[r2SCAN+rVV10//rev-vdW-DF2] I atom transfer from adsorbed SiIOH to the Si-terminated (112) surface of tetragonal WSi₂, leaving SiOH* (remark: not checked against measurements): reaction energy (each species adsorbed separately) = -0.29 eV
[rev-vdW-DF2] dissociation of adsorbed CNH₂ into adsorbed CNH and H on Ru(0001) (remark: not checked against measurements): reaction energy (each species adsorbed separately) = 0.20 eV
[RPBE//rev-vdW-DF2] the reaction iPr-amd* + HI* → HiPr-amd* + I* on Co(0001), HiPr-amd: N,N'-diisopropylacetamidine, iPr-amd: N,N'-diisopropylacetamidinate (remark: not checked against measurements): reaction energy (each species adsorbed separately) = -1.43 eV
[optB88-vdW//rev-vdW-DF2] CHCHCHCC* + O* -> CCHCHCC* + OH* on Mo (111) (remark: not checked against measurements): reaction energy (each species adsorbed separately) = 0.63 eV
[optB88-vdW//rev-vdW-DF2] fragmentation of surface-bound Ni(cyclo[CCHCHCHCH]) into Ni and cyclo[CCHCHCHCH] adsorbates on silicon-terminated NiSi₂(111) (remark: this method puts whole depositions too far uphill): reaction energy (each species adsorbed separately) = 0.29 eV
[rev-vdW-DF2] reaction C5H6* → C5H5* + H* on the Si-terminated Mo₃Si(110) surface (remark: not checked against measurements): reaction energy (each species adsorbed separately) = 0.40 eV
[rev-vdW-DF2] dissociation of adsorbed BH₂Cl into adsorbed BH₂ and Cl on W(110) (remark: not checked against measurements): reaction energy (each species adsorbed separately) = -0.81 eV
[r2SCAN+rVV10] hydroxylated monoclinic ZrO2(-111), with 4.5 bridging OH per nm², reaction O-[C4H12NSi]* + MoO2Cl2 → O-MoOCl2(O[C4H12NSi])* at a full inhibitor layer of bis(dimethylamino)dimethylsilane (bound by SiMe2(NMe2)2 + H* → SiC4H12N* + C2H7N; 2.3 per nm²), 1.33 nm² cell (remark: not checked against measurements; the reference layer relaxed to a lower form): reaction energy (from the separated reactants to the adsorbed products) = 0.12 eV
[RPBE//r2SCAN+rVV10] (110) NiAl with 1.1 Cl nm⁻² on its terrace, etch step *AlCl + *Cl → AlCl2(g) (the Al is an adatom, and takes Cl from the terrace), 0.92 nm² cell (remark: not checked against measurements): reaction energy (to the adsorbed products, before desorption) = -0.55 eV
[r2SCAN+rVV10//rev-vdW-DF2] elementary step Si₃H₈(ads) + Br(ads) → SiH₃SiH₂SiH₂(ads) + HBr(ads) on tetragonal MoSi₂(112) with Si termination (remark: not checked against measurements): reaction energy (each species adsorbed separately) = 0.65 eV
[optB88-vdW//rev-vdW-DF2] SiI₂OC(CH₃)(CHC(CH₃)(O))(a) fragmentation to acac(a) + SiI₂(a) on (110)-oriented CsCl-type RuSi with Ru and Si in the terminating layer, acac: acetylacetonate (remark: not checked against measurements): reaction energy (each species adsorbed separately) = 0.73 eV
[PBE0-D3(BJ) on r2SCAN+rVV10 geometries] amorphous SiO2, reaction Si-O + H2O → Si-OH + H-O of one molecule with one Si-O bond, at one 1.63 Å bond picked as typical, with the attacked Si bonded to 4 O, and the leaving O to 2 Si at an angle of 142° to the bond (remark: the same calculation in r2SCAN+rVV10 missed its lab check on reaction energies; a learned potential made the glass): reaction energy (from the free gas and the empty glass, negative if favourable) = 0.41 eV